cluster of 2 Sb atoms on a single layer of 1T-PtSe2, not reacted with the substrate by rev-vdW-DF2 (remark: the same calculation in r2SCAN+rVV10 missed its lab check) -> heaped or upright minus flat-lying energy difference 0.23 eV